Simulation summary

1. BaSb [C2/m, #12]: DFT-PBEsol average distance from the Sb site to its first coordination shell 2.861 angstrom